We ran r2SCAN on GdSeO3Cl (Pnma) and found that its highest spin moment in any atom-centred sphere is 6.85 μ_B, its splitting between spin-up and spin-down bands averaged over the top 1 eV of filled states is 0.007 eV, its mean spin-splitting energy over the first 1 eV of the unoccupied bands is 0.004 eV and its relative energy of the lowest-lying non-altermagnetic spin structure (lowest altermagnet taken as zero) is 0.0 meV per magnetic atom.